Calculated properties

SrCaZrTiO6 (I-4) was studied in DFT-PBEsol (remark: doubtful: it includes the strain energy of another functional's geometry), where its alloy formation enthalpy from the I4/m parent compounds Sr2ZrTiO6 and Ca2ZrTiO6 equals 2.121 meV per atom.